Calculated properties

Crystal, Case, Method, Remark, Log10 of the uptake rate on W(110) over that on bare HfO2 (150 °C), Log10 of the uptake rate on W(110) over that on bare HfO2 (250 °C), Log10 of the uptake rate on W(110) over that on bare HfO2 (350 °C)
bare W(110) versus bare amorphous HfO2, "initial uptake of tetrakis(dimethylamido)hafnium with no inhibitor, precursor partial pressure 10 Pa", transition-state theory on r2SCAN+rVV10 (no better than guessing on published processes), "this method missed its lab check on sticking probabilities; first steps on ideal surfaces, not a film's selectivity; one patch of a glass that a learned potential made; this approach missed its lab check on selectivity; uptake on W(110) may be too high; uptake on bare HfO2 may be too high", 0.0, 0.0, 0.0